First-principles data

## InGaZnO4 in the amorphous state, O atom (bonded to 1 In and 2 Ga; 2.60 Å from the defect) at interstitial H (charge -1; as a hydroxyl; nearest metals In at 2.4 Å, Zn at 2.5 Å, Ga at 2.6 Å, Zn at 2.9 Å and In at 3.0 Å)
LAK on r²SCAN geometries results
remark: such values missed their lab check; a learned potential made the glass; the structure isn't a minimum in HSE06; it may ionize in a larger cell; metals trap two of the electrons, and in HSE06 such forms are almost never as stable as charge +1
nuclear quadrupole coupling constant C_Q of ¹⁷O: 5.95 MHz